CdZr3 [Fmmm]
functional: LAK
density of states within about 0.4 eV of the Fermi level: 0.904 states/eV per atom

HfZrSn2S8 [I-4m2]
functional: HSE06 hybrid DFT
lattice constant a: 8.383 Å
lattice constant c: 8.041 Å
density: 4.488 g/cm³
mean distance to the nearest neighbour: 2.424 Å
shortest distance between two atoms: 2.382 Å

vacancy-ordered double perovskite Rb2HfCl6 [Fm-3m], (111) surface, 17.5 Å film
functional: r2SCAN meta-GGA
surface energy: 0.08 J/m²

Bi2SSeI2, Br-on-I substitution (site 2 of 2) in a sheet, 1 in 12
functional: HSE06 hybrid DFT
remark: doubtful
electron affinity: 4.40 eV